Computed values

## Cs₃NaMoWO₈ [P3m1, no. 156]
r²SCAN results
total (electronic + ionic) dielectric constant: 8.5